Computed values

Q: What does rev-vdW-DF2 give for the surface step CH2C(O)CHC(C)O* + O* → CHC(O)CHC(C)O* + OH* on the (111) face of molybdenum (remark: not checked against measurements)?
A: The reaction energy E_rxn, non-interacting separate adsorbates is 0.74 eV.

Q: What does rev-vdW-DF2 give for bond scission in adsorbed N2H4 to give 2 NH2* on Rh(111) (remark: not checked against measurements)?
A: The reaction energy E_rxn, non-interacting separate adsorbates is -1.30 eV.

Q: What does rev-vdW-DF2//r2SCAN+rVV10 give for the reaction O-H* + hexyne → O-(hexyne·H)* (hexyne = 3-hexyne) on β-Si3N4(0001) with surface group densities of 6.0 nm⁻² (OH) and 6.0 nm⁻² (NH) (A = 1.50 nm² per cell) (remark: not checked against measurements; the slab has a lower form)?
A: The reaction energy with the products still adsorbed and the surface annealed, referenced to the separated reactants is -1.39 eV.

Q: What does rev-vdW-DF2 give for OH* dissociation to H* and O* on the Ru(0001) surface (remark: not checked against measurements)?
A: The reaction energy E_rxn, non-interacting separate adsorbates is -0.73 eV.

Task: estimate the HSE06-D3(BJ)//r2SCAN+rVV10 result for the reaction O-SiHMe2* + H → O-SiMe2* + H2 (hydrogen abstraction by a radical; following O-H* + SiH2Me2 → O-SiHMe2* + H2; the grafted Si is bonded to one O of the surface) on OH-terminated α-cristobalite SiO2(101) with 4.9 OH nm⁻² as single silanols (in-plane supercell area of 1.63 nm²) (remark: not checked against measurements).
Answer: energy of reaction ΔE_r (reactants and products both separated) -0.44 eV, net energy change for adsorption plus surface reaction, starting from separated reactants and excluding product desorption -0.49 eV and ΔE for desorption of the volatile product 0.05 eV

Q: What does r2SCAN+rVV10//rev-vdW-DF2 give for the reaction Ir(EtCp)(CO)2* + O* → Ir(CO)2* + cyclo[C(CH2CH3)(O)CHCHCHCH]* on Ir(111) (remark: this method puts whole depositions too far uphill)?
A: The reaction energy E_rxn, non-interacting separate adsorbates is 0.27 eV.

Q: What does rev-vdW-DF2//r2SCAN+rVV10 give for the reaction [C2H5O]* + HfI4 → I* + [C2H5O]HfI3 at a full inhibitor layer of ethanol (bound by EtOH → C2H5O* + ½ H2; 6.7 per nm²) on bare W(110) (1.48 nm² cell) (remark: not checked against measurements)?
A: The reaction energy from the separated reactants to the adsorbed products is -0.62 eV.

Task: estimate the ωB97M-V//r2SCAN+rVV10 result for the reaction Si-H* + butanal → Si-(butanal·H)* on Si(100) (2×1) reconstructed surface with every dimer atom capped by one H (A = 1.18 nm² per cell) (remark: not checked against measurements).
Answer: reaction energy from the separated reactants to the adsorbed products -1.88 eV

Task: estimate the rev-vdW-DF2//r2SCAN+rVV10 result for the reaction Ru(EtCp)2 → Ru(EtCp)* + EtCp* (Ru(EtCp)2 = bis(ethylcyclopentadienyl)ruthenium) at a full inhibitor layer of trichloro(propyl)silane (bound by Si(nPr)Cl3 → SiC3H7Cl2* + Cl*; 2.0 per nm²), less one molecule per cell, on Cu (111), bare (A = 1.48 nm² per cell) (remark: not checked against measurements; the inhibitors move aside, over an unknown barrier).
Answer: reaction energy from the separated reactants to the adsorbed products -0.18 eV

Task: estimate the optB88-vdW//rev-vdW-DF2 result for scission of chemisorbed Ti(NH2) into adsorbed Ti and adsorbed NH2 on N/Ti-terminated TiN(100) (remark: this method puts whole depositions too far uphill).
Answer: reaction energy E_rxn, non-interacting separate adsorbates 1.35 eV

Task: estimate the r2SCAN+rVV10//rev-vdW-DF2 result for the surface step cyclo[C(CH2CH3)(SiH)CHCHCHCH]* → cyclo[C(CH2CH3)(Si)CHCHCHCH]* + H* on the Ni-terminated δ-Ni2Si(100) surface, axes b < a < c (remark: not checked against measurements).
Answer: reaction energy E_rxn, non-interacting separate adsorbates -0.20 eV